Computed values

Crystal & Symmetry & Functional & Result \\
\hline
Pd$_5$Bi & C2/m, No. 12 & r2SCAN meta-GGA & unscreened Drude plasma frequency ħω_p 3.90 eV; smallest principal Drude plasma energy ħω_p 3.51 eV; plasmonic figure of merit −ε′/ε″ at 633 nm 0.41; percentage of solar radiation absorbed by an opaque slab 34 %; daylight transmittance of a 10 nm film 22 %; energy width ΔE of the hyperbolic window 0.00 eV \\
InGa4Al & C2/m & r2SCAN meta-GGA & unscreened Drude plasma frequency ħω_p 7.18 eV; smallest principal Drude plasma energy ħω_p 5.87 eV; lowest bulk plasmon energy 13.16 eV; plasmonic figure of merit −ε′/ε″ at 633 nm 0.95; percentage of solar radiation absorbed by an opaque slab 21 %; daylight transmittance of a 10 nm film 13 % \\
BaGe & I41/amd & r2SCAN meta-GGA & unscreened Drude plasma frequency ħω_p 2.44 eV; smallest principal Drude plasma energy ħω_p 0.58 eV; lowest bulk plasmon energy 9.92 eV; percentage of solar radiation absorbed by an opaque slab 58 %; daylight transmittance of a 10 nm film 34 %; energy width ΔE of the hyperbolic window 0.12 eV \\
W$_3$Mo & P4/mmm, No. 123 & r2SCAN meta-GGA & unscreened Drude plasma frequency ħω_p 7.44 eV; lowest bulk plasmon energy 15.70 eV; percentage of solar radiation absorbed by an opaque slab 37 %; daylight transmittance of a 10 nm film 17 %; energy width ΔE of the hyperbolic window 0.00 eV; mean interband ε″ (800–2500 nm) 24 \\
MgCu$_4$Al$_3$ & P4/mmm, No. 123 & r2SCAN meta-GGA & unscreened Drude plasma frequency ħω_p 6.93 eV; lowest bulk plasmon energy 15.56 eV; plasmonic figure of merit −ε′/ε″ at 633 nm 0.30; percentage of solar radiation absorbed by an opaque slab 29 %; daylight transmittance of a 10 nm film 11 %; energy width ΔE of the hyperbolic window 0.00 eV \\
La$_2$IrPdC & P4/mmm, No. 123 & r2SCAN meta-GGA & unscreened Drude plasma frequency ħω_p 4.45 eV; smallest principal Drude plasma energy ħω_p 3.55 eV; lowest bulk plasmon energy 8.39 eV; plasmonic figure of merit −ε′/ε″ at 633 nm 0.09; percentage of solar radiation absorbed by an opaque slab 49 %; daylight transmittance of a 10 nm film 29 % \\
Ba$_2$Pd$_4$GeAs$_3$ & P$\bar{4}$m2, No. 115 & r2SCAN meta-GGA & unscreened Drude plasma frequency ħω_p 3.98 eV; smallest principal Drude plasma energy ħω_p 2.09 eV; lowest bulk plasmon energy 12.56 eV; plasmonic figure of merit −ε′/ε″ at 633 nm 0.72; percentage of solar radiation absorbed by an opaque slab 42 %; daylight transmittance of a 10 nm film 54 % \\
ZrPdZn$_2$ & F$\bar{4}$3m, No. 216 & r2SCAN meta-GGA & unscreened Drude plasma frequency ħω_p 3.62 eV; lowest bulk plasmon energy 13.88 eV; onset of interband transitions 0.39 eV; plasmonic figure of merit −ε′/ε″ at 633 nm 0.12; percentage of solar radiation absorbed by an opaque slab 47 %; daylight transmittance of a 10 nm film 31 % \\
Ti$_2$Pd$_9$In & P4/mmm, No. 123 & r2SCAN meta-GGA & unscreened Drude plasma frequency ħω_p 2.72 eV; smallest principal Drude plasma energy ħω_p 2.36 eV; lowest bulk plasmon energy 8.96 eV; plasmonic figure of merit −ε′/ε″ at 633 nm 0.11; percentage of solar radiation absorbed by an opaque slab 37 %; daylight transmittance of a 10 nm film 12 % \\
SrZnSi & P$\bar{6}$m2, No. 187 & r2SCAN meta-GGA & unscreened Drude plasma frequency ħω_p 2.82 eV; smallest principal Drude plasma energy ħω_p 1.90 eV; lowest bulk plasmon energy 12.03 eV; percentage of solar radiation absorbed by an opaque slab 58 %; daylight transmittance of a 10 nm film 36 %; energy width ΔE of the hyperbolic window 0.00 eV \\
ThGeSe & I4/mmm, No. 139 & r2SCAN meta-GGA & unscreened Drude plasma frequency ħω_p 3.44 eV; smallest principal Drude plasma energy ħω_p 0.99 eV; lowest bulk plasmon energy 17.19 eV; percentage of solar radiation absorbed by an opaque slab 54 %; daylight transmittance of a 10 nm film 42 %; energy width ΔE of the hyperbolic window 0.88 eV \\
LaY$_2$In & Immm, No. 71 & r2SCAN meta-GGA & unscreened Drude plasma frequency ħω_p 3.08 eV; smallest principal Drude plasma energy ħω_p 2.67 eV; lowest bulk plasmon energy 11.91 eV; plasmonic figure of merit −ε′/ε″ at 633 nm 0.17; percentage of solar radiation absorbed by an opaque slab 42 %; daylight transmittance of a 10 nm film 26 % \\
Ti$_2$Rh$_4$Zn$_3$ & P$\bar{3}$m1, No. 164 & r2SCAN meta-GGA & unscreened Drude plasma frequency ħω_p 3.77 eV; smallest principal Drude plasma energy ħω_p 3.37 eV; lowest bulk plasmon energy 13.34 eV; percentage of solar radiation absorbed by an opaque slab 44 %; daylight transmittance of a 10 nm film 18 %; energy width ΔE of the hyperbolic window 0.00 eV \\
Zr$_6$Pt$_2$P & P$\bar{6}$2m, No. 189 & r2SCAN meta-GGA & unscreened Drude plasma frequency ħω_p 2.25 eV; smallest principal Drude plasma energy ħω_p 1.79 eV; lowest bulk plasmon energy 7.26 eV; plasmonic figure of merit −ε′/ε″ at 633 nm 0.36; percentage of solar radiation absorbed by an opaque slab 39 %; daylight transmittance of a 10 nm film 27 % \\
HfZrMnRh & P4mm, No. 99 & r2SCAN meta-GGA & unscreened Drude plasma frequency ħω_p 3.08 eV; smallest principal Drude plasma energy ħω_p 2.45 eV; lowest bulk plasmon energy 13.05 eV; percentage of solar radiation absorbed by an opaque slab 43 %; daylight transmittance of a 10 nm film 20 %; energy width ΔE of the hyperbolic window 0.00 eV \\
Y$_2$Ni$_4$IrGe$_3$ & P$\bar{4}$m2, No. 115 & r2SCAN meta-GGA & unscreened Drude plasma frequency ħω_p 4.08 eV; smallest principal Drude plasma energy ħω_p 2.20 eV; lowest bulk plasmon energy 16.24 eV; plasmonic figure of merit −ε′/ε″ at 633 nm 0.23; percentage of solar radiation absorbed by an opaque slab 40 %; daylight transmittance of a 10 nm film 30 % \\